OH-terminated α-cristobalite SiO2(101), 4.9 single SiOH/nm², reaction O-H* + Zr(NEtMe)4 → O-Zr(NEtMe)3* + HNEtMe (first ligand exchange), 1.63 nm² supercell by r2SCAN+rVV10 (remark: other bonds change too) → ZPE correction to the reaction energy, separated reactants → separated products 0.07 eV
slab of Si(111) whose top-layer atoms are each capped with one H, etch step (*Si)3Si• + F2(g) → (*Si)3SiF + F(g) (the dangling bond taking F from F2), cell area 1.15 nm² by r2SCAN+rVV10 (remark: other bonds change too) → ZPE correction to the reaction energy (separated reactants → separated products) 0.01 eV
Si0.5Ge0.5(100)-(2×1) with its dimer atoms each bearing one Cl, etch step (*Si)2GeCl2 + Cl(g) → (*Si)GeCl3 + *Si• (Cl• breaking the Ge-Si back bond, from the Ge side; once the site has reacted with 1 Cl2), initial Ge site coordination: 2 Cl at 2.14/2.24 Å + 2 Si at 2.37/2.46 Å, A_cell = 1.22 nm² by r2SCAN+rVV10 (remark: includes the strain of a crowded layer; one random arrangement of the alloy; the path was followed in a higher electronic state; without the halogen atom's spin-orbit coupling) → ZPE correction to the reaction energy (separated reactants → product) 0.03 eV
monoclinic HfO2(-111) with hydroxyl coverages of 2.3 OH/nm² (terminal) and 2.3 OH/nm² (bridging), reaction O-Hf(NEtMe)3* + O → O-Hf(NEtMe)2(NMeCHMe)* + OH (hydrogen abstraction by a radical; following O-H* + Hf(NEtMe)4 → O-Hf(NEtMe)3* + HNEtMe; the grafted Hf is bonded to two O of the surface), 1.31 nm² supercell by r2SCAN+rVV10 → ZPE correction to the reaction energy, separated reactants → separated products -0.14 eV
adsorbate-free Ir(111), reaction RuCp2 → Ru(C5H5)* + C5H5* (dissociative adsorption), 1.02 nm² supercell by r2SCAN+rVV10 (remark: crowded by its periodic images) → ZPE correction to the reaction energy, separated reactants → product -0.04 eV
hydroxylated m-ZrO2(-111) (4.5 bridging OH nm⁻²), reaction OH* + aniline → NHPh* + H2O (surface group's replacement), 1.33 nm² supercell by r2SCAN+rVV10 (remark: the product isn't quite the equation's) → ZPE correction to the reaction energy, separated reactants → separated products -0.09 eV
W(110) with a terrace F coverage of 8.0 nm⁻², etch step *WO2 + *F → WO2F(g) (the W is an adatom, and takes F from the terrace), 1.13 nm² supercell by r2SCAN+rVV10 (remark: the open-shell product is less sure) → ZPE correction to ΔEr to the separated products -0.04 eV